Computed values

Q: What does r²SCAN give for HfO2 (Pca21) (-1.5% uniaxial strain along [001])?
A: The harmonic average of the effective mass of holes over crystal directions is 1.952 m0, the ΔE vs. the undeformed cell is 2.773 meV per atom and the uniaxial stress (tension positive) is -5.278 GPa.

Task: estimate the PBEsol+D3 result for C26H12Se8 (P-1) (on the lattice of C26H12S8) (remark: doubtful).
Answer: harmonic average of the effective mass of holes over crystal directions 0.832 m0

Q: What does AK13 give for Zn3Ga3Si2TaO14 (P321) (remark: doubtful)?
A: The harmonic average of the effective mass of holes over crystal directions is 8.580 m0.

Q: What does r2SCAN+D3(BJ) give for Ca2Al2Se5 (P-3m1)?
A: The harmonic average of the effective mass of holes over crystal directions is 0.609 m0, the shear modulus (VRH average) is 20.44 GPa, the Young's modulus (Voigt–Reuss–Hill average) is 51.75 GPa, the elastic tensor component C11 is 83.26 GPa and the elastic tensor component C12 is 31.54 GPa.

Q: What does GGA-PBEsol give for NaLaIn2Cl6 (R3) (remark: doubtful)?
A: The harmonic average of the effective mass of holes over crystal directions is 4.131 m0.

Q: What does GGA-PBEsol give for Cs2CaMn2Te4 (C2/m) ((010) biaxial strain, ε∥ = +2.4%, ε⊥ = 0) (remark: doubtful)?
A: The harmonic average of the effective mass of holes over crystal directions is 0.543 m0.

Q: What does SCAN+rVV10 give for Ca4PSe2Cl (I4/mmm) (remark: doubtful)?
A: The harmonic average of the effective mass of holes over crystal directions is 0.673 m0.

Task: estimate the AK13 result for Cd5OTe4 (I-4m2) (under an applied pressure of 1 GPa).
Answer: harmonic average of the effective mass of holes over crystal directions 1.119 m0